First-principles data

formula; case; functional; remark; lower limit of log10 of the uptake-rate ratio Cu(111)/Si3N4 at 250 °C; lower limit of log10 of the uptake-rate ratio Cu(111)/Si3N4 at 350 °C; orders of magnitude by which uptake on Cu(111) is faster than on Si3N4 at 250 °C, upper limit; orders of magnitude by which uptake on Cu(111) is faster than on Si3N4 at 350 °C, upper limit
bare Cu(111) versus amorphous Si3N4 with 4.3 NH2 and 4.3 NH per nm²; "initial uptake of tetrakis(tert-butoxo)hafnium after the inhibitor acetylacetone (enol) (100 Pa; a full layer wherever it stays), precursor at 10 Pa"; transition-state theory on rev-vdW-DF2//r2SCAN+rVV10 (no better than guessing on published processes); "this method missed its lab check on sticking probabilities; first steps on ideal surfaces, not a film's selectivity; one patch of a glass that a learned potential made; the limits are for a further step that takes 1 s or no time; the slab has a lower form; this approach missed its lab check on selectivity; uptake on Cu(111) may be too high"; -3.2; -4.1; -0.3; 0.2